Simulation summary

- ordered In0.125Ga0.875N in F-43m: r²SCAN elastic shear modulus 100 GPa, Young's modulus 255 GPa
- Ag2Mg4Sr in P42/mnm: r²SCAN+rVV10 elastic shear modulus 21 GPa, Young's modulus 54 GPa
- NNb3Zn2 in P4132: r²SCAN elastic shear modulus 121 GPa, Young's modulus 304 GPa
- NaO4V2 in C2/c: r²SCAN+U elastic shear modulus 40 GPa, Young's modulus 102 GPa
- ZrB (zirconium monoboride) in R-3m: GGA-PBEsol elastic shear modulus 91 GPa, Young's modulus 230 GPa
- MgO5Si2 in P-1: r²SCAN+rVV10 elastic shear modulus 103 GPa, Young's modulus 254 GPa
- Bi2CoO6Tc in C2/c: r²SCAN+U elastic shear modulus 54 GPa, Young's modulus 140 GPa
- AlGeRu2 in Fm-3m: r²SCAN elastic shear modulus 112 GPa, Young's modulus 289 GPa
- Ba8Bi5Te in I-4: r²SCAN+rVV10 elastic shear modulus 16 GPa, Young's modulus 40 GPa
- As2K2Pt in Cmcm: r²SCAN elastic shear modulus 12 GPa, Young's modulus 31 GPa
- triclinic potassium gadolinium molybdate: r²SCAN elastic shear modulus 28 GPa, Young's modulus 71 GPa
- AgCa2Pt2 in Immm: r²SCAN elastic shear modulus 30 GPa, Young's modulus 81 GPa
- B2Ir3 in Fdd2: r²SCAN elastic shear modulus 87 GPa, Young's modulus 238 GPa
- Sc8Te in I4/mmm: GGA-PBEsol elastic shear modulus 31 GPa, Young's modulus 80 GPa
- Au2Ba2In in C2/c: r²SCAN elastic shear modulus 15 GPa, Young's modulus 40 GPa
- AsGeTe2Zr2 in P-4m2: GGA-PBEsol elastic shear modulus 57 GPa, Young's modulus 144 GPa
- Ag5TlIn7 in Imm2: r²SCAN elastic shear modulus 20 GPa, Young's modulus 55 GPa
- vysotskite (palladium sulfide) in P42/m: r²SCAN elastic shear modulus 36 GPa, Young's modulus 98 GPa
- Al6MgO10 in Cm: r²SCAN elastic shear modulus 112 GPa, Young's modulus 286 GPa
- Ge3LaNi2 in I4/mmm: r²SCAN elastic shear modulus 59 GPa, Young's modulus 151 GPa
- GaTaZn2 in P4/mmm: r²SCAN elastic shear modulus 90 GPa, Young's modulus 225 GPa
- Ag2Eu3 in P4/mbm: r²SCAN elastic shear modulus 11 GPa, Young's modulus 29 GPa
- Au3Cu in I4/mmm: r²SCAN elastic shear modulus 17 GPa, Young's modulus 50 GPa
- Ca2HgSe3 in Cc: r²SCAN+rVV10 elastic shear modulus 5 GPa, Young's modulus 15 GPa